Task: estimate the LDA result for tetragonal Co₂RuPd₂Si₅ in P4mm.
Answer: density of states within about 0.2 eV of the Fermi level 0.518 states/eV per atom

Task: estimate the LDA result for Sc3GaO6 in R32 (R32 order with 50% unlike pairs).
Answer: volume 11 Å³ per atom

Task: estimate the PBE result for Hf2Ti3Mo3N8 in Pm (+1% uniaxial strain along [001]).
Answer: longest distance from N to its first shell of neighbours 2.607 Å and mean transverse strain -0.205 %

Task: estimate the rev-vdW-DF2 result for MgGeO2 in C2/m.
Answer: shortest distance from Mg to its first shell of neighbours 2.103 Å and longest distance from Mg to its first shell of neighbours 2.168 Å